First-principles data

Ge3AsP2 (#12), In at the Ge position (next to 1 Ge and 3 P), 1 in 18 by PET-OMat-S+D3(BJ) (machine-learned potential) -> substitution energy 0.39 eV
ZrTiFe2Ir2Al2 (#115), Pt at the Fe position, 1 in 8 by r2SCAN+rVV10 (remark: doubtful) -> substitution energy -1.03 eV
Nb2AsP (C2), Ti substituting for Nb (site 3 of 5), 1 in 16 by PET-OMAD-S (machine-learned potential) -> substitution energy -0.33 eV
VPt2Pd6 (#69), Cu at the Pt position, 1 in 6 by r2SCAN+SOC (remark: doubtful: it includes the strain energy of another functional's geometry) -> substitution energy -0.03 eV
In6Al2P5As3 (#1), N at the P position (site 3 of 5), 1 in 10 by r2SCAN+D3(BJ)-ATM (remark: doubtful: it includes the strain energy of another functional's geometry) -> substitution energy 1.15 eV
beta-As2Te3 (R-3m), Ca substituting for Te (6-fold site), 1 in 21 by r2SCAN+D3(BJ) -> substitution energy -1.47 eV
BiSb5Se2Te7 (P3m1), S substituting for Se (3-fold site), 1 in 6 by optB88-vdW (remark: doubtful: it includes the strain energy of another functional's geometry) -> substitution energy -0.10 eV
HfNbRh6 (#187), Au at the Rh position (site 2 of 2), 1 in 18 by DFT (PBEsol) -> substitution energy 0.29 eV
MoSi2-type Ti2Pd (I4/mmm), Ga substituting for Pd, 1 in 9 by PET-MAD-S 1.6 (machine-learned potential) -> substitution energy 0.46 eV
Heusler FeCo2Ga, Cd at the Fe position, 1 in 8 by DFT (r2SCAN) -> substitution energy 2.51 eV
rock-salt InP (Fm-3m), Zr substituting for In, 1 in 16 by PET-OMat-S (machine-learned potential) -> substitution energy -2.11 eV
HfAt4 (#2), vanadium at the Hf position, 1 in 6 by r2SCAN+D3(BJ) -> substitution energy 2.50 eV
RuCoNi6Si8 (#6), Al at the Si position (site 7 of 8), 1 in 16 by rev-vdW-DF2 (remark: doubtful: it includes the strain energy of another functional's geometry) -> substitution energy -0.06 eV
CaH2PbO2Br2 (#8), N at the O position (3-fold site), 1 in 8 by SevenNet-l3i5 (machine-learned potential) -> substitution energy 4.49 eV
half-Heusler TiPtGe (#216), Gd at the Ti position, 1 in 8 by DFT (r2SCAN) -> substitution energy 0.76 eV
B8 aluminum phosphide, Ti at the Al position, 1 in 18 by SevenNet-l3i5 (machine-learned potential) -> substitution energy -1.86 eV
HfRuPtSi2 (#119), Cu at the Pt position, 1 in 5 by DFT (PBEsol) -> substitution energy 1.39 eV
CaPdIn (P31m), Li substituting for Pd (next to 3 Ca and 6 In), 1 in 9 by r2SCAN+SOC (remark: doubtful: it includes the strain energy of another functional's geometry) -> substitution energy 1.23 eV
Ga6TeSe2S3 (P3m1), Hg substituting for Ga (site 3 of 6), 1 in 18 by OFR2 (remark: doubtful: it includes the strain energy of another functional's geometry) -> substitution energy 1.42 eV
Ca2MgZn4Al3 (#21), Si at the Al position (5-fold site), 1 in 9 by DFT (PBEsol) -> substitution energy -0.44 eV
ordered Hg0.6Zn0.4Te (#8), Se at the Te position (site 4 of 5), 1 in 15 by DFT (r2SCAN) -> substitution energy -0.11 eV
beta-Ti3Au (#223), Cr at the Au position, 1 in 8 by r2SCAN+rVV10 -> substitution energy 2.57 eV
Mg2ScPd (#63), Ta at the Sc position, 1 in 6 by optB86b-vdW (remark: doubtful: it includes the strain energy of another functional's geometry) -> substitution energy 2.15 eV
RbCu2VS4 (#40), K at the Rb position, 1 in 4 by mBEEF (remark: doubtful: it includes the strain energy of another functional's geometry) -> substitution energy 0.18 eV
cubic cadmium sulfide (#216), Si at the Cd position, 1 in 16 by DFT (r2SCAN) -> substitution energy 2.84 eV
SrCu2GeSe4 (#40), Ga at the Ge position, 1 in 4 by PET-OMat-S (machine-learned potential) -> substitution energy -0.64 eV
Cs2K2ZnSb2 (R-3m), As substituting for Sb, 1 in 8 by DFT (LDA) (remark: doubtful: it includes the strain energy of another functional's geometry) -> substitution energy 0.04 eV
Na2ZnGe2Se6 (#69), P at the Se position (2-fold site), 1 in 24 by DFT (PBEsol) -> substitution energy 1.76 eV
Sc3Pd2In3 (#189), Al at the In position, 1 in 9 by r2SCAN+rVV10 (remark: doubtful: it includes the strain energy of another functional's geometry) -> substitution energy 0.21 eV
Ge2As2Te5 (#164), Au at the Ge position, 1 in 8 by SCAN (remark: doubtful: it includes the strain energy of another functional's geometry) -> substitution energy 0.12 eV
Li2LaAlO4 (#121), Cd at the Li position, 1 in 8 by hybrid DFT (HSE06) -> substitution energy 4.98 eV
In2Al5P3As4 (#160), Te at the P position (next to 4 Al), 1 in 9 by DFT (r2SCAN) -> substitution energy 1.57 eV